Computed values

formula, symmetry, system, observed, theory, remark, result
WMoSe4, -, sheet, -, WC, -, electron affinity 3.85 eV
tetragonal ZnIn2Se4, I-4, "neutral zinc antisite on the indium site (site 1 of 2), 35-atom supercell", "undoped ZnIn2Se4 (defect chalcopyrite, I-4): band gap 1.82 eV (photoelectric)", DFT (LDA), -, calculated widest gap near the Fermi level 0.955 eV; calculated gap between filled and empty levels 0.000 eV
GeSiO4, Pmn21, "(100) surface, 4.2 Å film", -, DFT-PBEsol, -, ionization energy 7.28 eV
tetragonal Zr2Au, I4/mmm, "(100) surface plane, 8.3 Å thick layer", -, rev-vdW-DF2, -, density of states within about 0.2 eV of the Fermi level 1.013 states/eV per atom
Mo3TeSe5, -, two-dimensional crystal, -, WC, doubtful, ionization energy 5.11 eV
monoclinic ordered AlP0.2As0.6Sb0.2, Cm, -, -, DFT-PBEsol, without LO-TO splitting, top optical phonon 417 cm-1
Ta2TiVC4, C2/m, -, -, DFT-PBEsol, -, calculated band gap 0.00 eV
monoclinic ordered Zr0.5Ti0.5Si, P2_1/m, -, -, DFT-PBE, -, density of states within about 0.2 eV of the Fermi level 0.294 states/eV per atom